Computed values

## Rh2 Ta1 Ti1 (space group P4/mmm)
LAK results
DOS near E_F (about ±0.2 eV): 0.994 states/eV per atom
⟨v_F⟩: 4.292 10⁵ m/s

## Pt4Al5Ge (space group Cmmm), on the lattice of Ru4Al5Ge
WC results
DOS near E_F (about ±0.2 eV): 0.248 states/eV per atom

## Lu1 Mn2 Sn2 (space group I4/mmm)
MS0 results
remark: not the ground state
DOS near E_F (about ±0.2 eV): 0.683 states/eV per atom
highest spin moment of any atom: 3.597 μ_B

## Al1 Ni6 Se2 (space group I4mm), using the Ni6AlTe2 cell parameters
DFT-PBEsol results
DOS near E_F (about ±0.2 eV): 0.720 states/eV per atom

## Sc5 Sn4 (space group C2/m)
DFT-HSE06 results
DOS near E_F (about ±0.2 eV): 0.487 states/eV per atom

## Co4 Ir1 Ti1 (space group F-43m), under uniaxial strain of +2.4% in the [001] direction, other dimensions fixed
DFT-PBEsol results
DOS near E_F (about ±0.2 eV): 1.241 states/eV per atom
spin polarisation near the Fermi level: -61.16 %
highest spin moment of any atom: 1.492 μ_B
strain energy: 6.881 meV/atom
uniaxial stress σ (positive in tension): 8.242 GPa

## RuCoCuAl (space group P4mm), +4.5% shear strain between [001] and [110]
DFT-HSE06 results
remark: doubtful: the run may have ended in a false, metastable or unconverged electronic or spin state
DOS near E_F (about ±0.2 eV): 0.343 states/eV per atom
spin polarisation near the Fermi level: -42.60 %
highest spin moment of any atom: 1.764 μ_B

## C4 O1 Zr5 (space group Immm)
DFT-PBEsol results
DOS near E_F (about ±0.2 eV): 0.214 states/eV per atom
shear modulus (VRH average): 166.1 GPa
VRH-averaged elastic modulus E: 401.6 GPa
Poisson's ratio (Voigt–Reuss–Hill average): 0.209
isotropic aggregate V_P: 8.114 km s⁻¹
S-wave velocity of the polycrystalline material: 4.919 km s⁻¹

## Sb2Ga2SSe5 (space group P-3m1)
PBEsol+D3 results
DOS near E_F (about ±0.2 eV): 0.176 states/eV per atom

## Ag2CuSiSe4 (space group I-42m)
DFT-HSE06 results
DOS near E_F (about ±0.2 eV): 0.536 states/eV per atom

## AuSe2Br6 (space group P-1)
MS-B86bl results
DOS near E_F (about ±0.2 eV): 0.344 states/eV per atom

## S1 Sc4 Se5 (space group C2/m), under uniaxial strain of +2.4% in the [100] direction, other dimensions fixed
DFT-PBEsol results
remark: doubtful: the average over energy may be far from the value at the Fermi level itself, and can even change the other way
DOS near E_F (about ±0.2 eV): 0.158 states/eV per atom

## Cr6 In1 Si1 (space group Pm-3), (001) in-plane biaxial strain of -1%
DFT-r2SCAN results
DOS near E_F (about ±0.2 eV): 0.592 states/eV per atom
strain energy: 2.957 meV/atom
mean in-plane stress σ_∥ (positive = tensile): -4.096 GPa

## Pd5 Ti3 (space group P4/mmm), at 20 GPa
HSE12s+SOC results
DOS near E_F (about ±0.2 eV): 0.463 states/eV per atom

## Pd1 Ta1 (space group P4/nmm), (001) in-plane biaxial strain of +3%
LDA+SOC results
DOS near E_F (about ±0.2 eV): 0.650 states/eV per atom
⟨v_F⟩: 3.894 10⁵ m/s

## A15 V3Sn, -2.4% uniaxial strain parallel to [111]
r2SCAN+SOC results
DOS near E_F (about ±0.2 eV): 1.365 states/eV per atom
strain energy: 1.272 meV/atom
uniaxial stress σ (positive in tension): -1.228 GPa

## Ag3 Co3 W2 (space group Amm2), at 7.5 GPa
DFT-PBEsol results
DOS near E_F (about ±0.2 eV): 0.984 states/eV per atom

## Co2 Ga2 Ir1 Mn2 Pd1 (space group P-4m2)
LAK results
DOS near E_F (about ±0.2 eV): 0.345 states/eV per atom
spin polarisation near the Fermi level: 0.99 %
highest spin moment of any atom: 3.633 μ_B

## NiAs-type IrSn
sX-LDA results
DOS near E_F (about ±0.2 eV): 0.303 states/eV per atom
⟨v_F⟩: 9.620 10⁵ m/s

## Pd3In (space group Fm-3m), on the lattice of Pd3Al
DFT (LDA) results
DOS near E_F (about ±0.2 eV): 0.347 states/eV per atom
⟨v_F⟩: 7.528 10⁵ m/s

## NbSeS (space group R-3m)
SCAN results
DOS near E_F (about ±0.2 eV): 0.614 states/eV per atom

## gamma''-NbNi3 (space group I4/mmm), -1% uniaxial strain along [001]
mTASK results
DOS near E_F (about ±0.2 eV): 0.369 states/eV per atom
⟨v_F⟩: 4.537 10⁵ m/s

## Co2 Cr1 S4 (space group I-42m)
DFT (LDA) results
DOS near E_F (about ±0.2 eV): 1.199 states/eV per atom
spin polarisation near the Fermi level: 4.33 %
highest spin moment of any atom: 0.135 μ_B

## Al2 Mo2 Ti1 (space group P4/mbm), (110) in-plane biaxial strain of -1.2%
DFT-PBEsol results
DOS near E_F (about ±0.2 eV): 0.389 states/eV per atom
strain energy: 5.168 meV/atom
mean in-plane stress σ_∥ (positive = tensile): -4.603 GPa